{"compound": "Zr4Rh3Au", "space_group": "Imm2", "method": "r²SCAN", "CIE L*": 78, "CIE a*": 0.00, "b* (CIELAB color)": 5, "C*_ab": 5}